DFT results

Calculations on ZnTi₄N₃ (P6₃/mmc) with r2SCAN yield a Zn-site V_zz of -9.07 ×10²¹ V/m², an EFG asymmetry parameter η at the Zn site of 0.00, a magnitude of C_Q(Zn) of 26.8 MHz and a maximum zinc nuclear quadrupole resonance (NQR) frequency of 8.03 MHz.

With r2SCAN, we obtain for Dy2CoSi2 (C2/m) a Co-site V_zz of -5.70 ×10²¹ V/m², an EFG asymmetry parameter η at the Co site of 0.56, a magnitude of C_Q(Co) of 57.9 MHz and a maximum cobalt nuclear quadrupole resonance (NQR) frequency of 12.0 MHz.

Calculations on Ti₂MnCo₅B₂ (P4/mbm) with r2SCAN yield a Ti-site V_zz of -1.27 ×10²¹ V/m², an EFG asymmetry parameter η at the Ti site of 0.86, a magnitude of C_Q(Ti) of 7.57 MHz, a maximum titanium nuclear quadrupole resonance (NQR) frequency of 1.49 MHz, a Mn-site V_zz of -1.96 ×10²¹ V/m² and an EFG asymmetry parameter η at the Mn site of 0.00.

With r2SCAN, we obtain for CaPbHgO₄ (P2/m) a Ca-site V_zz of -2.48 ×10²¹ V/m², an EFG asymmetry parameter η at the Ca site of 0.18, a magnitude of C_Q(Ca) of 2.45 MHz and a maximum calcium nuclear quadrupole resonance (NQR) frequency of 0.522 MHz.